Calculated properties

m-HfO2, complex of Al at the Hf position and In at the Hf position (AlHf–InHf) | r²SCAN | E_bind (positive means attraction) for (Al_Hf–In_Hf)^{2-} from Al_Hf^{1-} + In_Hf^{1-}: 0.02 eV